First-principles data

Within HSE06, F on O's site in amorphous In-Zn oxide (In:Zn = 1:1) (mean over sites, Fermi level at the conduction band minimum, against ½F2 and ½O2) (remark: a learned potential made the glass; not checked against measurements; some sites trap no further electrons) is found to have a formation energy at charge +1 of -1.36 eV.